Calculated properties

Compound, Symmetry, System, Functional, Remark, Result, expt.
Nb3FeCu, Fmmm, -2.25% biaxial strain in the (001) plane, DFT-r2SCAN, -, lattice constant a 5.151 Å; lattice constant b 8.313 Å; lattice constant c 14.62 Å; density 8.450 g/cm³; mean distance to the nearest neighbour 2.461 Å; shortest distance from Nb to its first shell of neighbours 2.501 Å, -
CsOsF6 (cesium hexafluoroosmate(V)), #166, -, AM05, -, volume 18.8 Å³ per atom, -
Pd2AuCuSn4, #164, cell parameters taken from Co2AuCuSn4, PET-OMat-S (machine-learned potential), -, elastic constant C44 62.07 GPa; Poisson's ratio (Hill average) 0.434, -
NiSeO3 (nickel selenite), #62, biaxially strained by -4.5% in the (001) plane, DFT-HSE06, not the ground state, longest distance from O to its first shell of neighbours 1.721 Å; strain normal to the (001) plane 3.512 %, -
In4Ga3P3As4, #160, P = 4.5 GPa, DFT-HSE06, -, computed band gap 1.01 eV, -
Zr2Ti3Cr, #166, -, DFT-PBEsol, -, density of states within about 0.2 eV of the Fermi level 1.278 states/eV per atom; spin polarisation near the Fermi level -16.36 %; largest spin moment on one atom 1.075 μB, -
perovskite MgGeO3, Pnma, -, r2SCAN+D3(BJ), -, energy of formation -2.36 eV per atom, MgGeO3 (phase not stated): formation enthalpy -1208.3 kJ/mol (298 K)
Co2NiSn, #123, cell parameters taken from Co2NiGa, DFT-r2SCAN, -, computed band gap 0.00 eV, -
Ca4As2HBr, #166, -, DFT-PBEsol, -, lowest optical phonon at the zone centre (negative if imaginary) 57.29 cm⁻¹, -
Pt7In3, #12, +0.8% [010] uniaxial strain, DFT-r2SCAN, -, volume 16.6 Å³ per atom, -
In6GaAs7, #146, -, MACE-MPA-0 (machine-learned potential), -, shear modulus (Hill average) 21.69 GPa; Young's modulus (Hill average) 57.32 GPa; elastic constant C11 89.23 GPa; elastic constant C12 38.60 GPa; elastic constant C13 32.20 GPa; elastic constant C33 96.14 GPa, -
Hg2Zn3S2Se3, Imm2, -, DFT-PBEsol, -, bulk modulus 63 GPa, -